Crystal & Space group & System & Method & Remark & γ_surf [J m-2] \\
\hline
Co2NiSi6 & I4/mmm & (100) surface, 3.8 Å film & WC & doubtful: it includes the strain energy of another functional's geometry & 1.84 \\